DFT results

r2SCAN+rVV10 gives the reaction Si-O + H2 → Si-H + H-O of one molecule with one Si-O bond in vitreous ZrSiO₄ (at one 1.67 Å bond picked for a low product, with the attacked Si bonded to 4 O, and the leaving O to 1 Si and 2 Zr at angles of 98° and 105° to the bond) (remark: this method missed its lab check on reaction energies; a learned potential made the glass; the search is unsure in glasses with a metal) a reaction free energy (25 °C, 1 bar of each gas) of 1.03 eV, a reaction free energy (400 °C, 1 bar of each gas) of 1.51 eV and a reaction free energy (900 °C, 1 bar of each gas) of 2.16 eV.

r2SCAN+rVV10 predicts that the band of the antisymmetric Hf-Cl stretch of Cl bonded to Hf (one mode per cell) at the reacting site after the step Zn-O-H* + HfCl4 → Zn-O-HfCl3* + HCl (earlier: ZnMe2 binds at O-H and loses Me as CH4, then H2O replaces the grafted group's Me with OH, releasing CH4) on α-cristobalite SiO₂(101) surface with 4.9 single silanol groups per nm² (1.6 nm² cell) (remark: such values missed their lab check in r2SCAN+rVV10; the product may have lower forms; less sure, as it couples to atoms that were held) has a band position (harmonic approximation) of 388 1/cm and an ω_harm (D in place of H) of 387 1/cm.

HISS gives the (Fe(Ga)–Fᵢ) defect complex in wurtzite GaN (net spin 4 μB at charge 0 and 5 μB at charge -1) (remark: the same atoms are lower as another defect; from an extrapolated curve; such barriers missed their lab check, and real ones can be far lower) a classical h⁺ capture barrier (CCD curve crossing, q_initial = -1) of 0.05 eV.

r2SCAN meta-GGA gives an O atom (bonded to 2 In and 2 Zn; 3.03 Å from the defect) at an O vacancy with one H 3.2 Å away (charge -1; as H on metal; the missing O was bonded to 1 In, 1 Ga and 2 Zn; the metals nearest to the vacant site are Ga at 1.5 Å, In at 1.9 Å, Zn at 2.2 Å, In at 3.0 Å and In at 3.6 Å) in amorphous phase of In-Ga-Zn-O with 2:1:2 cation stoichiometry (remark: not checked against measurements; a learned potential made the glass; metals trap two of the electrons, and in HSE06 such forms are almost never as stable as charge +1; without the cell's charged background, about 0.2 eV higher per unit of positive charge; with the core hole its sign may differ) an initial-state O 1s binding energy relative to the average for oxygen in the defect-free film of 0.41 eV and an O 1s BE shift (initial state only, same atom, defective minus pristine) of -0.17 eV.

HSE06 (partly with r2SCAN force constants) + T-matrix and Boltzmann transport predicts that Ti(Al) in 2H-AlN (neutral, 1 unpaired electron, 1e20 defects/cm³) (remark: the same calculation in r2SCAN missed its lab check; leaves out scattering by the defect's spin or reorientation) has a mean phonon-defect scattering rate at 2 THz (force-constant perturbation only) of 0.74 ns⁻¹, a mean phonon-defect scattering rate at 3 THz (force-constant perturbation only) of 4.9 ns⁻¹, a mean phonon-defect scattering rate at 4 THz (force-constant perturbation only) of 29 ns⁻¹, a mean phonon-defect scattering rate at 6 THz (force-constant perturbation only) of 130 ns⁻¹ and a mean phonon-defect scattering rate at 12 THz (force-constant perturbation only) of 36 ns⁻¹.

r2SCAN+rVV10 gives β-Si3N4(0001) with 6.0 NH2 and 6.0 NH per nm², after adsorbing 5.3 HF per nm² (1.50 nm² cell) an initial mean Bader charge of surface Si later bonded to 1 added F of 3.22 e, a post-modification mean Bader charge of surface Si bound to 1 added F of 3.27 e, a mean d(Si–N) of intact back bonds, pre-modification, surface Si receiving 1 added F of 1.723 Å and an average length of the unbroken Si–N back bonds after surface modification, for surface Si atoms with 1 added F attached of 1.707 Å.

PBEsol on HSE06 geometries gives Wᵢ in zinc blende SiGe (No. 216) (an ordered alloy, charge +1, spin 1/2, about C3v symmetry, nucleus: Si with 4 Ge at 2.40 to 2.41 Å, 6.04 Å from the atom with the most spin, mean of 3 alike) (remark: sensitive to the k-mesh) a spin density integrated over the atom's Voronoi cell of 0.008 electrons.

DD-PBE0 on HSE06 geometries gives the (N(O)–Y(Hf)) defect complex in monoclinic HfO₂ (No. 14) (charge -1, spin 1/2, on the O site with 4 Hf at a mean 2.20 Å, about C1 symmetry, nucleus: N with 3 Hf at 2.15 to 2.22 Å and 1 Y at 2.45 Å, part of the defect and with the most spin) (remark: this charge is never the stable one) an a_iso(¹⁴N) of 16.5 MHz, an axial part b of the ¹⁴N hyperfine interaction (A∥ = a_iso + 2b) of 36.2 MHz, a ¹⁴N NQCC of 6.10 MHz and a spin density integrated over the atom's Voronoi cell of 0.810 electrons.

r2SCAN meta-GGA predicts that Sn migration by the interstitial mechanism in Ti2CN (I41/amd) (an ordered alloy) has a net atomic charge of Sn from Bader analysis, lowest-energy state of -0.29 e, a m_Sn, lowest-energy state of 0 μ_B, a relaxation volume in the lowest-energy state of 30.0 Å^3, a minimum Sn-C distance in the ground state of 2.15 Å and a minimum Sn-Ti distance in the ground state of 2.45 Å.

PBE0-D3(BJ)//ωB97X-D3(BJ) predicts that the gas-phase dissociative electron attachment e⁻ + Sc(iPr)Cl2 → Sc(iPr)Cl⁻ (rearranged) + Cl (remark: not checked against measurements) has a thermochemical threshold at 0 K of 4.44 eV.

LAK on r2SCAN geometries predicts that a Zn atom (neighbours O at 1.90, 1.91 and 1.94 Å; nearest metal Ga at 3.04 Å; 4.52 Å from the defect) at an O vacancy with one H 2.9 Å away (charge 0; as H on metal; the missing O was bonded to 3 Ga; the metals nearest to the vacant site are Ga at 1.7 Å, Ga at 1.8 Å, Ga at 2.2 Å, Ga at 3.4 Å and Ga at 3.4 Å) in amorphous Ga-Zn oxide (Ga:Zn = 5:1) (remark: a learned potential made the glass; this form is never the stable one in HSE06) has a s-orbital spin population in the atom's PAW sphere of 0.003 electrons, a p spin population ρp inside the atom's PAW sphere of 0.003 electrons and an on-site d spin population (PAW sphere) of 0.003 electrons.

one-shot HSE06 on r2SCAN+rVV10 orbitals and geometries predicts that an unsupported ultrathin film of rutile-phase SnO₂ (P42/mnm) consisting of 6 cation planes parallel to (110) (2×1 cell, bare, doped with 1 Zn for Sn and 1 O vacancy per 43 Å² cell, dopants in the outermost cation layer) (remark: not checked against measurements) has a solution energy (taking up wurtzite ZnO and giving off rutile SnO2) of 0.358 eV per Zn.

PBEsol (partly with r2SCAN force constants) + T-matrix gives C(O) in rock salt MgO (charge +4, C relaxed off the site, like an interstitial beside a vacancy) (remark: not checked against measurements; the defect's scattering is probably a little low; a charged defect's resonance can depend on the cell's size) a lowest resonance frequency of phonon scattering from scattering phase shifts, sharp and broad resonances alike of 4.4 THz.

rev-vdW-DF2 gives the reaction MoOCl* → MoCl* + O* on Mo/Si-terminated tetragonal MoSi2(110) (remark: this method missed its lab check; the saddle has no imaginary mode on a rigid slab) a forward barrier Ea,fwd, referenced to the adsorbed reactant of 1.35 eV.

DFT-LDA predicts that GaN, layered hexagonal, buckling suppressed by constraint, cation-site dopants Ca (16.7%) and Zr (16.7%) (clamped to the wurtzite phase's (0001) plane at 0% biaxial strain, one quasi-random Ga32Ca8Zr8N48 cell) (remark: not checked against measurements) has a relative energy with respect to the wurtzite film of 309.4 meV per formula unit.

RPBE on r2SCAN geometries gives In on W's site in amorphous Ni55W45 (mean over sites) (remark: not checked against measurements; a learned potential made the glass; only 1 site gave a value; sites were chosen for an easy hop of the host's atom) a defect-pair binding energy with a neighbouring V_W (positive: attractive, negative: repulsive) of 0.64 eV.

r2SCAN meta-GGA gives Nᵢ in vanadium aluminum carbide (V₂AlC) (No. 194) (most stable site, N next to 3 Al and 2 V) a Bader charge on N of -2.29 e and a QTAIM atomic basin volume of N of 13.1 Å^3.

DD-PBE0 on HSE06 geometries gives the (Al(C)–Cᵢ) defect complex in cubic diamond (C) (charge -2, spin 1/2, about Cs symmetry, nucleus: C with 4 C at 1.43 to 1.60 Å, 2.25 Å from the atom with the most spin, mean of 2 alike) an isotropic HFCC for ¹³C of 34.3 MHz, a ¹³C anisotropic hyperfine parameter b (A∥ = a + 2b) of 3.29 MHz and a spin density integrated over the atom's Voronoi cell of 0.028 electrons.

r2SCAN+rVV10 predicts that the band of the bend of SiH bonded to two Ge and Si (the lower in wavenumber of 2 such; one mode per cell) at the reacting site after the step BH3(g) → BH2* + H* (at the two atoms of one dimer (bare Si and bare Si)) on clean Si0.25Ge0.75(001)-2×1 (2.5 nm² cell) (remark: not checked against measurements; the product may have lower forms) has an IR intensity per cell from the dynamic dipole normal to the surface of 0.1 km/mol.

r2SCAN+rVV10 predicts that an otherwise bare anatase TiO₂(001) slab carrying 3.1 adsorbed HF per nm² (1.28 nm² cell) (remark: a rebuilt layer, which a real surface needn't reach; the starting surface has a lower form) has a number of back bonds broken in the simulation cell of 3.

RPBE on r2SCAN geometries predicts that one impact of a neutral 50 eV Ar atom on clean (110) surface of molybdenum (incident at 75° from the normal, on a line that passes 1.83 Å from Mo at the top and 1.43 Å from Mo at the top, slab at 0 K, at the moment of the greatest force on the projectile) (remark: not checked against measurements; one trajectory, not a mean) has a potential energy relative to the slab at rest and the projectile at infinity of 4.32 eV.

harmonic transition-state theory on rev-vdW-DF2 gives the reaction CNH* → CN* + H* on Si-terminated HfSi(210) (axes b < c < a) (remark: this method missed its lab check on barriers) a log10 of the rate constant of the forward reaction in s⁻¹ at 200 °C of 4.6, a log10 of the rate constant of the forward reaction in s⁻¹ at 300 °C of 6.2, a log10 of the rate constant of the forward reaction in s⁻¹ at 400 °C of 7.3 and a log10 of the reverse rate coefficient in s⁻¹ per surface site at 300 °C, for unit coverages of the reacting species of 4.7.

r2SCAN ΔSCF on r2SCAN+rVV10 geometries gives a surface Ir atom (bonded to H and 9 Ir, and to N of the adsorbate; 0.3 Å above the adsorbate-free surface's top heavy atom) beside the adsorbed product of the step NH2* → NH* + H* (earlier: NH2 is adsorbed alone) on adsorbate-free Ir(111) (coverage 0.98 per nm²) (remark: the product may have lower forms) an Ir 4f7/2 core-level binding energy relative to EF (calibrated against one experimental peak) of 60.88 eV, a ΔEB(Ir 4f7/2) relative to the substrate line of 0.07 eV, an Ir 4f7/2 initial-state shift vs. the substrate line of -0.17 eV and an Ir 4f7/2 core-level shift from the substrate line (final-state part only) of 0.24 eV.

r2SCAN meta-GGA predicts that SiC (P63mc) (6H polytype, in shear on (0001) along [2-1-10], other stresses relaxed) has a stored elastic energy under 1.4% shear deformation of 1.1 meV/atom, a stored elastic energy under 3.5% shear deformation of 6.9 meV/atom, a stored elastic energy under 7% shear deformation of 27.4 meV/atom, a stored elastic energy under 10.5% shear deformation of 61.0 meV/atom, a stored elastic energy under 14% shear deformation of 106.5 meV/atom and a stored elastic energy under 17.5% shear deformation of 162.6 meV/atom.

DFT (PBEsol) predicts that the open [11-2] step on the (111) surface of Ni (No. 225) (unreconstructed, one layer high, from the vicinal (132) surface with terraces 4.9 Å wide, for the Ni atom with 10 neighbours within 2.94 Å) has an atomic shift from the bulk-truncated position perpendicular to the vicinal plane (positive toward the vacuum) of 0.02 Å, a mean bond strain with respect to the bulk crystal of -0.3 %, an occupied d-band center relative to the Fermi level of -1.92 eV and an atomic magnetic moment of 0.67 μ_B.

rev-vdW-DF2 gives cyclopentadiene (C5H6) on the mixed Al/Ru termination of RuAl(110) a shortest C-Ru distance (adsorbate C, surface Ru) of 2.21 Å and a longest C-C bond length in the adsorbate of 1.53 Å.

r2SCAN+rVV10 predicts that a shorted capacitor of tetragonal (P4mm) PbZr0.5Ti0.5O3 (001) between TiC(001) electrodes (17 cation planes thick, ending in PbO, ordered alloy, rock-salt TiC strained to fit the film, abrupt single-domain model, planes counted from the interface that the polarization points away from) (remark: not checked against measurements; the electrode is strained by up to 7.7%) has a Fermi-level density of states of cation layer 1 of 0.0044 per eV per cation, a Fermi-level density of states of cation layer 2 of 0.00052 per eV per cation, a Fermi-level density of states of cation layer 3 of 4.6e-05 per eV per cation, a Fermi-level density of states of cation layer 4 of 6.6e-06 per eV per cation, a Fermi-level density of states of cation layer 5 of 2.1e-06 per eV per cation and a Fermi-level density of states of cation layer 6 of 2.3e-07 per eV per cation.

harmonic transition-state theory on RPBE//rev-vdW-DF2 predicts that the reaction chd* → cyclo[CH2CHCHCHCHCH]* + H* on Rh(111) precovered with 6.0 Cl per nm² (1.01 nm² cell, chd: 1,3-cyclohexadiene) (remark: the layer rearranges into a higher form than its reference, and a lower one may exist; may be too fast, as any rise to the separated fragments isn't counted; the reactant is unbound in this method, so this means little) has a log10 of the rate constant of the forward reaction in s⁻¹ at 200 °C of 9.6, a log10 of the rate constant of the forward reaction in s⁻¹ at 300 °C of 10.2 and a log10 of the rate constant of the forward reaction in s⁻¹ at 400 °C of 10.6.

LAK on r2SCAN geometries predicts that an O atom (bonded to 1 In and 2 Ga; to 2 In and 2 Ga without the defect; 2.74 Å from the defect) at interstitial H (charge -1; as H on metal; nearest metals Ga at 1.6 Å, In at 2.1 Å, In at 2.6 Å, In at 3.2 Å and In at 3.5 Å) in a-In-Ga-O (cation ratio In:Ga = 2:1) (remark: such values missed their lab check; a learned potential made the glass; usually not the lowest form at this charge; the sign means little, as η is near 1) has a ¹⁷O C_Q of -3.96 MHz.

optB86b-vdW gives a 0°-twist heterobilayer with HfS₂ above GaS shifted laterally from AbbA BcA to AbbA CaB stacking (sites lettered from the bottom, anions in capitals, strained to a common lattice) (remark: not checked against measurements) a peak interlayer shear stress (out of AbbA BcA stacking) of 352 MPa.

r2SCAN+rVV10 predicts that the reaction C(CH3)3* → H* + CH2C(CH3)2(g) (β-hydride elimination; the group's β H atom goes to the As atom that bore the alkyl) at two atoms of one trimer (As-C(CH3)3 and bare As) on otherwise clean GaAs(111)B-2×2 (1.66 nm² cell) (remark: other bonds change too) has a ΔZPE of the activation barrier, relative to the path's initial state of -0.22 eV.

HISS gives the (Zr(Ga)–v(O)) defect complex in β-Ga₂O₃ (No. 12) (on the Ga site with 6 O neighbours at a mean 2.00 Å and the O site with 3 Ga neighbours at a mean 1.87 Å, net spin 0 μB at charge +1 and 1 μB at charge 0) (remark: the pair isn't bound at some charges; such values missed their lab check) an energy released on relaxing charge state +1 from the equilibrium geometry of charge state 0 to its own of 1.30 eV, a Huang–Rhys factor on the q = +1 potential energy surface, starting from the q = 0 structure of 51, a ħΩ (charge +1, +1/0 configuration coordinate) of 21 meV and a ħΩ (charge 0, +1/0 configuration coordinate) of 26 meV.